Calculated properties

MACE-MPA-0 (machine-learned potential) predicts that Fe7Co5Ni2 [P2/m] (+1% uniaxial strain along [001]) has an elastic strain energy of 0.451 meV/atom and a uniaxial normal stress (compression negative) of 1.206 GPa. PET-OMat-S (machine-learned potential) gives monoclinic SnZnSeTe [Pm] (-3% biaxial strain in (001), no Poisson relaxation) an elastic strain energy of 10.79 meV/atom and a mean in-plane stress σ∥ (positive = tensile) of -2.005 GPa.